First-principles data

formula, case, method, remark, apparent activation energy relative to the separated reactants [eV], activation barrier from the adsorbed state [eV]
non-crystalline SiO2 with 4.1 surface OH groups per square nanometer, "reaction [C2H3O2]* + AlMe3 → Me* + [C2H3O2]AlMe2 (AlMe3 = trimethylaluminium) at a full inhibitor layer of acetic acid (bound by AcOH + OH* → C2H3O2* + H2O; 3.4 per nm²), 1.45 nm² cell", optB88-vdW//r2SCAN+rVV10, "not checked against measurements; from a constrained structure, not a true saddle; one patch of a glass that a learned potential made; the slab has a lower form", -0.10, 1.14